DFT results

amorphous GeS2, reaction Ge-S + HCl → Ge-Cl + H-S of one molecule with one Ge-S bond, at one 2.21 Å bond picked as typical, with the attacked Ge bonded to 4 S, and the leaving S to 2 Ge at an angle of 98° to the bond by transition-state theory on r2SCAN+rVV10 (remark: not checked against measurements; a learned potential made the glass; leaves out any barrier to the bond's final parting; no tunnelling or back reaction) => log₁₀ A (pre-exponential factor A in s⁻¹, with zero-point correction, 900 °C) 13.0
vanadium nitride (V2N) (space group P-31m, no. 162), Cr solute, chemical-potential range limited by precipitation of the pure elements or by vacancies forming spontaneously, without other compounds as competing phases by RPBE on r2SCAN geometries (remark: the same calculation in r2SCAN missed its lab check) => equilibrium Ea for V-vacancy-assisted diffusion from the ground-state site, V-rich 4.78 eV, activation energy for V-vacancy-mediated diffusion at equilibrium under N-rich conditions, referenced to the most stable site 3.50 eV
Ga2O3 in the amorphous phase, Ga atom (bonded to 4 O at 1.83 to 1.86 Å), undefected host, quenched structure no. 7 by DFT-r2SCAN (remark: such values missed their lab check; a learned potential made the glass) => quadrupole interaction constant C_Q of the ⁷¹Ga nucleus 14.8 MHz, electric-field-gradient (EFG) asymmetry η 0.78
non-crystalline Ga-Zn oxide of metal composition Ga:Zn = 1:2, O atom (bonded to 3 Ga; 3.64 Å from the defect) at interstitial H (charge -1; as a hydroxyl; nearest metals Zn at 2.4 Å, Zn at 2.5 Å, Ga at 2.6 Å, Zn at 2.7 Å and Ga at 3.2 Å) by LAK on r2SCAN geometries (remark: such values missed their lab check; a learned potential made the glass; the structure isn't a minimum in HSE06; metals trap two of the electrons, and in HSE06 such forms are almost never as stable as charge +1; includes a lasting rearrangement of the glass) => nuclear quadrupole coupling constant C_Q of ¹⁷O 5.10 MHz
O2 on α-cristobalite SiO2 (101) with 4.9 Si-H groups per square nanometre, coverage 0.61 per nm², reacted: O2H (with H from the surface, on Si) by r2SCAN+rVV10 (remark: not checked against measurements; other products may be lower) => reaction energy for chemisorption from the gas, with reaction at the surface (negative = exothermic) -2.35 eV
interstitial F at the coincidence interface of B20 CoSi(001) with Ti(0001), one solute atom per 1.15 nm², matched at 6:15 surface cells, rotated by 0°, Ti strained by 3.4% and -0.5% by DFT-r2SCAN (remark: this method missed its lab check; an idealized interface, with no sites tried inside the Ti; the partner has distorted; r2SCAN probably overstates its magnetism; a lower, rearranged form isn't counted; may not be fully relaxed; the host has moments that may be an artifact; the interface was relaxed in a higher electronic state; the conductor would break within itself first) => change in Griffith work of interfacial separation per solute atom (Rice-Wang, negative if embrittling), solute on the CoSi fracture surface -0.10 eV, solute-induced change in the work of separation per unit area, with the solute left on the CoSi fracture surface -0.01 J m-2
otherwise clean InSb(110) surface, reaction C2H5* + H* → C2H6(g) (recombinative desorption) at two bonded surface atoms (In-C2H5 and Sb-H), cell cross-section 1.80 nm² parallel to the surface by rev-vdW-DF2//r2SCAN+rVV10 (remark: not checked against measurements) => reaction energy to the separated products -0.76 eV, surface reaction energy excluding product desorption -0.97 eV, desorption energy of the volatile product 0.21 eV
SiH3N(CH3)2 on Si-terminated NbSi2(10-12) with 6.5 Br atoms per nm² preadsorbed, 1.53 nm² of surface per periodic cell by optB88-vdW//rev-vdW-DF2 (remark: a rough estimate, and no saddle; the path's top lies elsewhere) => barrier to passage of the molecule through the surface layer, measured from the gas phase 0.55 eV
Ga on Si's site near the interface of SiO2 on the polar faces of GaN, 5.9 Å into the amorphous SiO2 from interface 1, the Ga face, (0001), of GaN against SiO2, at a site bonded to 4 O by DFT-HSE06 (remark: one site in one model; this method missed its lab check) => (0/-1) charge transition level above the VBM of GaN 0.27 eV, (0/-1) charge transition level below the CBM of GaN 2.94 eV, (0/-1) charge transition level above the VBM of amorphous SiO2 1.34 eV, CTL (0/-1) depth below the a-SiO2 CBM 6.13 eV
H2O* → OH* + H* step on an Ir(111) slab with 2.5 Me-amd per nm² already adsorbed, 1.61 nm² cell, Me-amd: N,N'-dimethylacetamidinate by harmonic transition-state theory on r2SCAN+rVV10//rev-vdW-DF2 (remark: the same calculation in rev-vdW-DF2 missed its lab check on clean surfaces' barriers) => base-10 logarithm of the forward reaction rate constant in s⁻¹ at 200 °C 4.4, base-10 logarithm of the forward reaction rate constant in s⁻¹ at 300 °C 5.6, base-10 logarithm of the forward reaction rate constant in s⁻¹ at 400 °C 6.4, log10 of the reverse rate constant in s⁻¹ at 300 °C, per site at unit coverages 7.3, log₁₀ of the reaction probability per gas-surface collision at 300 °C, without blocking by the layer -3.5
bare TiO2 anatase (101) surface, surface Ti atom (bonded to 5 O, and to O of the adsorbate; 0.7 Å below the adsorbate-free surface's top heavy atom) beside intact adsorbed iPrOH, adsorption density 0.86 nm⁻² by r2SCAN on r2SCAN+rVV10 geometries => Bader charge on Ti in the ground state 2.31 e, Bader atomic charge q(Ti) in the core-hole final state, hole charge counted 2.10 e
lone Os ad-atom on Ti(0001) by transition-state theory on r2SCAN+rVV10 with PBEsol's prefactor (remark: this method missed its lab check on barriers) => surface-diffusion hop rate per path, lowest-barrier direction, 25 °C 1.8e+08 s⁻¹, surface-diffusion hop rate per path, lowest-barrier direction, 100 °C 1.1e+09 s⁻¹, surface-diffusion hop rate per path, lowest-barrier direction, 250 °C 9.5e+09 s⁻¹, surface-diffusion hop rate per path, lowest-barrier direction, 400 °C 3.1e+10 s⁻¹
BaF2 (111), reaction Ba* + 2 F* + 2 CO(g) → Ba vacancy + BaF2(CO)2(g) at a top Ba atom (originally bonded to 7 F), simulation cell with a 1.48 nm² cross-section parallel to the surface by rev-vdW-DF2//r2SCAN+rVV10 (remark: not checked against measurements) => overall reaction energy per atom removed 5.05 eV
antiferrodistortive SrTiO3, Cr incorporated on the Ti sublattice (Cr_Ti), charge -1, spin 3/2, about C1 symmetry, nucleus: O with 1 Ti at 1.90 Å, 1 Cr at 1.97 Å and 3 Sr at 2.65 to 2.75 Å, 1.97 Å from the atom with the most spin, mean of 3 alike by r2SCAN on HSE06 geometries (remark: some of the distortion may be the host's own; its structure isn't quite that of the measured centre) => CQ(¹⁷O) -2.08 MHz, Voronoi spin population of the atom 0.026 electrons
monoclinic ZrO2 (space group P21/c), Sc on Zr's site next to Ta on Zr's site, charge -1, spin 1/2, about C1 symmetry, nucleus: Ta with 7 O at 2.02 to 2.24 Å, part of the defect and with the most spin by DFT-HSE06 (remark: transition-metal guests' couplings missed their lab check; much of the isotropic part may be the PAW potential's error; the PAW potential made test molecules' isotropic parts too large; the orbital term is left out, and may be large; the isotropic part lacks core polarization; in a test radical the isotropic part was over 25% off the all-electron value) => ¹⁸¹Ta principal hyperfine constant of smallest magnitude -298 MHz, intermediate-magnitude principal value of the ¹⁸¹Ta hyperfine coupling tensor -452 MHz, ¹⁸¹Ta hyperfine tensor principal value of largest magnitude -560 MHz
Os-Al compound Os2Al3 (space group I4/mmm, no. 139), freestanding 1.32-nm-thick (110)-oriented thin film, 6 atomic layers thick, [1-1-1] transport direction, T = 300 K by PBEsol + non-self-consistent spin-orbit coupling on rescaled r2SCAN geometries (remark: not checked against measurements) => ballistic conductance per unit width 5.27 G₀/nm, specific ballistic conductance Gb/A 0.310 ×10¹⁵ S/m², ballistic conductance per unit area relative to bulk 1.07, CRTA conductivity divided by the bulk value at identical τ 0.637
tetragonal SnO, vacancy–K complex (v_O–K_Sn), charge +1, atom: O with 3 Sn at 2.13 to 2.18 Å and 1 K at 2.62 Å, 2.6 Å from the defect by DFT-r2SCAN => ground-state Bader charge of O -1.31 e, shift in the QTAIM atomic charge of O from its value in the defect-free crystal 0.01 e
amorphous In-Ga oxide (In:Ga = 2:1), O atom (neighbours Ga at 1.87 Å (which has 4 O), Ga at 1.91 Å (4 O), In at 2.33 Å (6 O), In at 2.37 Å (7 O); 3.96 Å from the defect) at an O vacancy (charge 0; the missing O was bonded to 3 In and 1 Ga; nearest metals In at 2.0 Å, In at 2.1 Å, In at 2.1 Å, Ga at 2.3 Å and Ga at 4.0 Å), 1 eV broadening, energy scale calibrated to ZnO's measured peak by r2SCAN with half a core hole (remark: such values missed their lab check; a learned potential made the glass; it may ionize in a larger cell) => oxygen K-edge photoabsorption onset (defined by σ reaching 0.25 Mb) 532.26 eV, center of gravity of the O K-edge absorption from 528 to 548 eV 539.05 eV, energy of the 1st of 4 peaks in the oxygen K-edge X-ray absorption spectrum 534.0 eV, O K-edge XAS peak position (peak 2 of 4) 536.8 eV, energy position of peak 3 of 4 in the O K-edge absorption spectrum 541.3 eV, energy position of peak 4 of 4 in the O K-edge X-ray absorption near-edge structure 546.0 eV
surface reaction TiF4* + H* ⟶ TiF3* + HF* over Al-terminated Al3Ti(110) with 17.1 nm⁻² of preadsorbed H, 1.4 nm² of surface per periodic cell by r2SCAN+rVV10//rev-vdW-DF2 (remark: the same calculation in rev-vdW-DF2 missed its lab check on clean surfaces' barriers; the layer rearranges into a higher form than its reference, and a lower one may exist; the search may have missed a lower arrangement of the layer; the barrier may be too low, as DFT didn't follow the whole path; a lower path may have been missed; a lower minimum lies just before the saddle; only an estimate, as no saddle converged) => barrier height from the separately adsorbed reactants 1.58 eV
hydroxylated α-Al2O3(0001) slab bearing 15.3 bridging OH per square nanometer of surface, band of the antisymmetric Hf-O stretch of O bonded to two Al and Hf (mixed with the skeletal bend at Al bonded to six O; one mode per cell) at the reacting site before the step O-H* + (O)2HfCl2* → (O)3HfCl* + HCl (earlier: HfCl4 binds at O-H and loses Cl as HCl, then the grafted group loses Cl as HCl to another O-H), cell covering 1.4 square nanometres by r2SCAN+rVV10 (remark: less sure, as it couples to atoms that were held) => fraction of the band's vibrational character from the assigned motion 55 %
W (space group Im-3m, no. 229), random distribution of Ag on the W sublattice, defect-to-lattice-site ratio 3.0:100 by DFT-PBEsol => density 19.4 g cm⁻³, volume change relative to the perfect crystal with the same number of lattice sites (uncertainty at least 0.5 percentage points) 0.1 %
Ge(111):H (1 ML H on the top Ge atoms) after adsorption of 21.7 O per nm², simulation cell with a 1.25 nm² cross-section parallel to the surface by HSE06//r2SCAN+rVV10 (remark: a rebuilt layer, which a real surface needn't reach; r2SCAN+rVV10 missed its lab check on level shifts) => E_HOMO of the slab's top half (vs. vacuum level) -6.59 eV, lowest unoccupied state in the upper half of the slab, referenced to the vacuum level -4.97 eV
molybdenum phosphide (MoP) (space group P-6m2, no. 187), N bound to the Mo vacancy, N coordination: 3 P + 1 Mo, vacancy E_f included, N ref.: NH3 with H2 evolved, Mo ref.: pure element by r2SCAN+rVV10 on rescaled r2SCAN geometries (remark: not checked against measurements) => dissolution energy neglecting zero-point vibrations 4.86 eV, ΔE_sol (with r2SCAN ZPE correction) 4.44 eV
interstitial sulfur beneath the stepped Mo(321) surface, 1.8 S/nm², most stable site at a depth of 2.15–4.3 Å by rev-vdW-DF2 (remark: metastable, as a structure with a displaced host atom lies over 1 eV lower) => wavenumber ν̃ of the lowest of three localised sulfur vibrations in a static lattice 334 cm-1, wavenumber ν̃ of the second highest of three localised sulfur vibrations in a static lattice 353 cm-1, highest of the three S normal-mode frequencies in a rigid host 558 cm-1